With HSE06 hybrid DFT, we obtain for an O vacancy near the interface of monoclinic ZrO₂(001) on amorphous SiO₂ (distance to interface 2 = 0.6 Å, in a-SiO₂, nearest neighbors 1 × Si, 1 × Zr) (remark: one site in one model; this method missed its lab check) an isotropic part of the 29Si hyperfine tensor at the atom with the largest spin, charge state +1 of -946.4 MHz.
With rev-vdW-DF2, we obtain for CH(ads) on CH₃C-precovered Ir(111) with a CH₃C areal density of 5.8 × 10^14 cm⁻² (surface cell area 1.03 nm²) (remark: this method missed its lab check on clean surfaces) an E_form using CH₄ gas and H₂ gas as references of 0.80 eV and a ΔΔE_ads vs. clean surface (positive = weaker binding) of 0.39 eV.